solid Ni(C14H20Si2) (C14H20Si2 has SMILES C[Si](C)(c1ccc[cH-]1)[Si](C)(C)[c-]1cccc1) (molecular solid crystallizing in P21/c, primitive cell containing 8 formula units) was studied in rev-vdW-DF2, where its mean distance between bonded nickel and carbon atoms equals 2.172 Å, its shortest Si···H contact between neighbouring molecules equals 3.09 Å, its shortest C···H contact between neighbouring molecules equals 2.68 Å, its closest intermolecular H···H contact equals 2.18 Å and its shortest Ni···C contact between neighbouring molecules equals 4.13 Å.